DFT results

compound; case; method; remark; out-of-plane electric field in the film (negative if it opposes the polarization) [MV/cm]
ferroelectric Pca2_1 Hf0.5Zr0.5O2(001) film sandwiched between W(110) electrodes under short-circuit conditions; 8 cation planes thick, ordered alloy, bcc W strained to fit the film, abrupt single-domain model, polarization counted from cubic fluorite, with Sr in place of all the outermost cations and 1 O removed for each outermost cation at its top interface, polarized away from the top interface; TASK on r2SCAN+rVV10 geometries; not checked against measurements; 6.4